| compound | space group | system | method | result |
|---|---|---|---|---|
| InAl2P3 | Cmc21 | -0.75% biaxial strain in the (001) plane | DFT-PBE | cell parameter a 11.86 Å; lattice parameter b 6.852 Å; lattice parameter c 6.566 Å; mass per unit volume 3.257 g/cm3; average nearest-neighbor distance 2.400 Å; d<sub>min</sub>(Al–first shell) 2.365 Å |
| ordered In<sub>0.75</sub>Ga<sub>0.25</sub>N | P3m1 | under biaxial strain of +1% in the (0001) plane | DFT-PBEsol | cell parameter a 3.482 Å; lattice parameter c 11.16 Å; mass per unit volume 6.660 g/cm3; average nearest-neighbor distance 2.081 Å; d<sub>min</sub>(Ga–first shell) 1.931 Å; longest Ga–neighbour distance in the first coordination sphere 2.082 Å |